DFT results

rhombohedral potassium lithium niobium oxide KLiNb2O6 (R3m) by HSE06 => calculated energy gap 3.4 eV